Within DFT-r2SCAN, TiNbAu₄ in P4/mmm, No. 123 is found to have a CIE 1976 lightness of 77, a CIELAB a* of -5, a CIELAB yellow-blue coordinate b* of 5 and a C* value in CIELAB color space of 6.